Calculated properties

dissociation of adsorbed BHF2 into adsorbed BF2 and H on Mo(321) by optB88-vdW//rev-vdW-DF2 (remark: the same calculation in rev-vdW-DF2 missed its lab check) => E_TS − E_IS, with the adsorbed reactant as initial state 0.21 eV, transition-state energy relative to the gas-phase reactant -0.94 eV
dissociation of adsorbed CH3C(C)C(CH2)O into adsorbed CH3C(C)C(CH)O and H on Ru(0001) by r2SCAN+rVV10//rev-vdW-DF2 (remark: the same calculation in rev-vdW-DF2 missed its lab check) => E_TS − E_IS, with the adsorbed reactant as initial state 0.78 eV
dissociation of adsorbed CH2OH into adsorbed CHOH and H on Rh(111) by RPBE//rev-vdW-DF2 => E_TS − E_IS, with the adsorbed reactant as initial state 0.48 eV